crystal & symmetry & theory & remark & highest optical phonon frequency at Γ [cm^-1] \\
\hline
Nb4W2Mo3 & P-3m1, #164 & DFT-PBEsol & without LO-TO splitting & 248 \\
Hf2NiAg3 & P4mm, #99 & PET-OMat-S (machine-learned potential) & without LO-TO splitting & 179 \\
Hf2SiAsTe2 & P-4m2, #115 & DFT (LDA) & without LO-TO splitting & 337 \\
CoAu5In4 & Cm, #8 & DFT-PBEsol & without LO-TO splitting & 199 \\